Computed values

compound  space group  case  experimental value  theory  remark  result
PtS  P42/mmc  biaxially strained by +1.5% in the (001) plane  -  PET-MAD-S 1.6 (machine-learned potential)  without LO-TO splitting  maximum zone-center phonon frequency (no LO-TO splitting) 476 cm-1
AlInPAs  Pmm2  sheared by +3.6% between the [100] and [010] axes  -  CHGNet 0.3.0 (machine-learned potential)  -  strain energy 0.348 meV atom⁻¹; shear stress 0.147 GPa
PbFCl  P63/mmc  +1% uniaxial strain along [0001], other dimensions held  unstrained PbFCl (matlockite, P4/nmm): refractive index 2.1 (at 589 nm)  DFT (PBE)  -  average ε∞ 4.505; mean long-wavelength refractive index 2.122; ne − no 0.004
TiSiC2  R3m  +1.6% uniaxial strain along [0001], other dimensions held  -  r2SCAN+D3(BJ)-ATM  -  strain energy 3.573 meV atom⁻¹; longitudinal stress in uniaxial tension (+) or compression (−) 6.084 GPa
Ta2AsP  Imm2  biaxially strained by -0.5% in the (001) plane  -  PET-OMat-S (machine-learned potential)  -  strain energy 0.870 meV atom⁻¹; mean biaxial stress (tension positive) -1.714 GPa
WN2  P63/mmc  uniaxial ε_[0001] = +2.4%, ε⊥ = 0  -  DFT (PBE)  without LO-TO splitting  maximum zone-center phonon frequency (no LO-TO splitting) 984 cm-1
AlGa5N5P  P3m1  biaxially strained by +4.5% in the (0001) plane  -  DFT (PBE)  -  volume 13.8 Å³/atom
W3ReSe8  P-6m2  -  -  r2SCAN meta-GGA  -  net spin moment 0.08 Bohr magnetons per atom
In3NPAs  P3m1  -  -  DFT (PBE)  doubtful: it includes the strain energy of another functional's geometry  formation energy per atom 0.08 eV atom⁻¹
Ga5AlN6  P31m  -  -  DFT (PBE)  -  lattice constant a 5.551 Å; c-axis lattice parameter 5.215 Å; mass per unit volume 5.484 g/cc; mean NN distance 1.941 Å
AgRu2Ti  P4/mmm  -  -  PET-MAD-S 1.6 (machine-learned potential)  -  G_Hill 54.06 GPa; aggregate Young's modulus Y (VRH) 146.2 GPa; elastic modulus C11 253.2 GPa; elastic modulus C12 137.4 GPa; elastic modulus C13 139.6 GPa; elastic modulus C33 177.6 GPa
TiPtSi2  P4/mmm  -  -  MACE-MPA-0 (machine-learned potential)  doubtful: the cell is unstable against strain in DFT  elastic modulus C44 39.61 GPa; νH 0.407; longitudinal sound speed in the polycrystalline material 5.330 km s⁻¹; polycrystalline shear wave velocity 2.107 km s⁻¹; Debye temperature from elastic constants 296.2 K
Pb2ScNbO6  Amm2  -  -  DFT (PBEsol)  -  lattice constant a 8.033 Å; unit cell dimension b 5.794 Å; c-axis lattice parameter 5.894 Å; mass per unit volume 7.848 g/cc; mean NN distance 2.031 Å; min. Nb–1NN distance 1.864 Å
Ag2KCl3  Immm  -  -  DFT-LDA  -  formation energy per atom -1.11 eV atom⁻¹
Ni2TiZrSi4  Pm  -  -  PET-OMat-S (machine-learned potential)  -  G_Hill 66.39 GPa; aggregate Young's modulus Y (VRH) 173.5 GPa
CrMoN2  Cm  +2.4% biaxial strain in the (100) plane  -  DFT-LDA  doubtful: the cells may differ in a second way, such as a distortion that only some of them made, so their differences needn't come from the stated change  average DOS within approximately ±0.4 eV of the Fermi level 0.559 states/eV per atom
HfGeSi2Se8  P3m1  -  -  DFT (PBE)  -  volume 50.2 Å³/atom
Sc2GeSiO7  Cm  -  -  r2SCAN meta-GGA  -  mass per unit volume 3.817 g/cc; mean NN distance 1.746 Å; lattice constant a 6.527 Å; unit cell dimension b 8.599 Å; c-axis lattice parameter 4.809 Å; cell angle beta (conventional cell) 102.7 °
MnFe2CoNi8  C2/m  +1% uniaxial strain along [100]  -  DFT (PBE)  -  net spin moment 1.27 Bohr magnetons per atom
Mg4Se3Te  P3m1  -  -  DFT (PBEsol)  -  electron effective mass m* 0.19 m0
Li2TaNbO6  R-3  -  -  revPBE  doubtful: it includes the strain energy of another functional's geometry  formation energy per atom -2.49 eV atom⁻¹
In2GaAlO6  P-6m2  -  -  HSE06@PBE  -  calculated lowest direct band-gap energy E_dir 3.809 eV
GeReSe4  P3m1  at 0.5 GPa  -  DFT (PBE)  -  average DOS within approximately ±0.2 eV of the Fermi level 0.599 states/eV per atom; electron spin polarization in an energy window around EF 62.15 %; max. atomic spin moment ms 0.656 μ_B
cubic ZnS  -  +0.75% uniaxial deformation along [111]  -  MACE-MPA-0 (machine-learned potential)  -  strain energy 0.408 meV atom⁻¹; longitudinal stress in uniaxial tension (+) or compression (−) 0.857 GPa